PBEsol predicts that ScTiAl2O6 (R3) has a volume per atom of 9.6 Å³/atom. PBE+U gives CsCuHfN2 (P-4m2) a volume per atom of 19.9 Å³/atom. PET-OMat-S (machine-learned potential) predicts that Mo3CrN4 (P-3m1) has a volume per atom of 9.7 Å³/atom. PET-OMAD-S (machine-learned potential) gives ordered Zn0.75Cd0.25P2 (C222) a volume per atom of 18.9 Å³/atom.